Formula & System & Theory & Remark & Result \\
\hline
P diffusion along the Σ5 (001) twist GB in fcc Rh & - & RPBE & the same calculation in r2SCAN missed its lab check & migration barrier of the pair of substitutional P and a vacancy on Rh sites (along [310]) 0.79 eV; migration barrier of the pair of substitutional P and a vacancy on Rh sites (along [-130]) 0.78 eV; migration barrier of the P interstitial or interstitialcy (along [310]) 1.04 eV \\
P diffusion along the coincidence interface of Rh(111) with Si-terminated 3C-SiC(111) & matched at 4:3 surface cells, rotated by 30°, SiC strained by 0.7% and 0.7% & r2SCAN & this method missed its lab check; an idealized interface & migration barrier of the pair of substitutional P and a vacancy on Rh sites (along [-101]) 0.81 eV; migration barrier of the pair of substitutional P and a vacancy on Rh sites (along [1-21]) 0.81 eV; migration barrier of the P interstitial or interstitialcy (along [-101]) 1.40 eV; migration barrier of the P interstitial or interstitialcy (along [1-21]) 1.40 eV \\